Computed values

- Mo4S4SeTe3 [Cm, No. 8]: SevenNet-l3i5+D3(BJ) (machine-learned potential) min. optical phonon freq. at Γ (imag. as negative) 13.05 1/cm
- PdSeO3, sheet, +3% biaxial strain in its plane: HSE06 hybrid DFT ionization energy 6.72 eV